beta-Si3N4 (space group P63/m), P on Si's site next to P on Si's site, charge 0, Cs symmetry, atom: the defect's P, with 4 N as neighbours / r²SCAN / on-site IFC along the stiffest principal axis (rest of the lattice fixed) 63.8 eV/Å² / on-site force constant along the intermediate principal axis (all other atoms fixed) 39.8 eV/Å² / on-site force constant along the softest direction (all other atoms fixed) 36.1 eV/Å²
InGaZnO4 (IGZO) (space group P2/m, monoclinic), W_In–O_i complex, Ga and Zn ordered in rows, charge +3, C1 symmetry, atom: the defect's O, with 1 O and 1 W as neighbours / r²SCAN (remark: further local modes may be missing) / on-site IFC along the stiffest principal axis (rest of the lattice fixed) 35.1 eV/Å² / on-site force constant along the intermediate principal axis (all other atoms fixed) 17.5 eV/Å² / on-site force constant along the softest direction (all other atoms fixed) 2.78 eV/Å²
diamond cubic Si (space group Fd-3m), interstitial C next to interstitial H, charge 0, C1 symmetry, atom: the defect's H, with 1 C as neighbours / r²SCAN / on-site IFC along the stiffest principal axis (rest of the lattice fixed) 29.9 eV/Å² / on-site force constant along the intermediate principal axis (all other atoms fixed) 4.11 eV/Å² / on-site force constant along the softest direction (all other atoms fixed) 3.22 eV/Å² / harmonic ZPE(H) − ZPE(D) 85 meV
GaAs (gallium arsenide), S_As–Si_As complex, charge 0, Cs symmetry, atom: the defect's S, with 4 Ga as neighbours / r²SCAN / on-site IFC along the stiffest principal axis (rest of the lattice fixed) 7.02 eV/Å² / on-site force constant along the intermediate principal axis (all other atoms fixed) 6.60 eV/Å² / on-site force constant along the softest direction (all other atoms fixed) 5.92 eV/Å²